orthorhombic Ta₈CuAu₃ (Pmmm), compare: mixture
functional: RPBE against the same mixture relaxed again
E_RPBE(compound) − E_RPBE(competing-phase mixture): 30 meV per atom

Sr3CuZn2Si3 (Cmcm)
functional: r2SCAN
cell volume per atom: 23.4 Å3/atom

MnFeOs2 (Ama2)
functional: r2SCAN
cell volume per atom: 13.2 Å3/atom

monoclinic Y₂ScIrS₆ (P2₁/c)
functional: r2SCAN
cell volume per atom: 19.9 Å3/atom